Computed values

At the PET-MAD-S 1.6 (machine-learned potential) level, B2PSb in I-42d shows a bulk modulus B of 138 GPa.
According to DD-RSH-CAM, OsCuC5N6O in I4mm has a maximum site-projected spin moment of 0.879 μB and a median energy of optical transitions of 11.56 eV.
At the DFT (PBEsol) level, HfVSeTe3 in Pm (at the lattice parameters of HfNbSeTe3) shows an electronic DOS in a window of about ±0.2 eV centered on the Fermi energy of 0.516 states/eV per atom, a spin polarisation of the electronic states near the Fermi level of 64.52 % and a maximum site-projected spin moment of 1.897 μB.
According to AK13, Ag2AlBO4 in I-4 has an effective mass of electrons of 0.45 m_0.
According to SCAN+rVV10, manganese(III) oxide in R-3 (-3% (0001) biaxial strain) has a total magnetic moment per atom of 1.60 μB per atom.
According to DFT (PBEsol), TiPt7 in Fm-3m has an electronic DOS in a window of about ±0.2 eV centered on the Fermi energy of 1.027 states/eV per atom.
According to r2SCAN meta-GGA, MoFe7 in P-6m2 (remark: doubtful: it relaxed to a cell whose proportions differ from the given one's by over 8%) has an atomic volume of 12.5 Å^3/atom.
According to DFT-LDA, FeAu2In in Pmmm has an enthalpy of formation of 0.08 eV per atom.
According to GFN1-xTB (tight binding), Ru7Pt in Fmm2 (+2% uniaxial strain parallel to [010]) has an energy difference ΔE with respect to the unstrained lattice of 6.118 meV per atom and a uniaxial stress (tension positive) of 5.667 GPa.
At the DFT (PBEsol) level, Sn2Cu5S7 in C2 shows an electronic DOS in a window of about ±0.4 eV centered on the Fermi energy of 0.353 states/eV per atom.
According to rMS-RPBEl, Au2In2Sn in P-3m1 has an atomic volume of 23.7 Å^3/atom.
According to HSE06 hybrid DFT, Fe2MnNi in Fm-3m has a calculated VBM–CBM gap of 0.00 eV.
According to HSE06 hybrid DFT, Mg3TeSe2 in Immm (+1% (010) biaxial strain) has a maximum distance from Se to its first-shell neighbors of 2.833 Å and a strain along the (010) plane normal of -0.590 %.
At the HSE06 hybrid DFT level, ordered Cs0.5K0.5GeP in P3m1 shows a calculated minimum direct band gap of 1.081 eV and a median energy of optical transitions of 4.289 eV.
At the r2SCAN meta-GGA level, TiAgGe2 in P4/nmm shows an electronic DOS in a window of about ±0.2 eV centered on the Fermi energy of 0.469 states/eV per atom, a Hill shear modulus of 57.08 GPa, an isotropic Young's modulus in the Voigt–Reuss–Hill (VRH) scheme of 146.9 GPa, an elastic tensor component C11 of 183.0 GPa, an elastic tensor component C12 of 111.5 GPa and an elastic tensor component C13 of 75.13 GPa.
According to rVV10, SrAs4O6Br2 in I4/mmm (remark: without LO-TO splitting) has a highest optical phonon frequency at Γ of 479 cm^-1.